potassium thallium copper chloride (K2Tl4Cu3Cl10) (Pmm2) | DFT (r2SCAN) | cell volume per atom: 25.7 A^3/atom
α-manganese dioxide, start: r²SCAN | spin-polarised G₀W₀@r2SCAN | energy of the lowest unoccupied d state above the CBM (G0W0 from r2SCAN): 0.00 eV
Tl2CuMnFeS4 (P4_222) | a study of an altermagnet's splitting in HSE06 (with r2SCAN+rVV10's k-mesh correction) (remark: from a coarse k-mesh) | average altermagnetic spin splitting (HSE06): 0.055 eV
BaCaAl4O8 (Imm2) | hybrid DFT (HSE06) | calculated VBM–CBM gap: 6.34 eV